At the MACE-MPA-0 (machine-learned potential) level, TaNbC2 (space group P3m1, #156) shows an energy of formation of -0.5 eV per atom.
At the PBEsol level, SrPbTi2O6 (space group P4/mmm) shows a calculated smallest direct gap of 2.009 eV.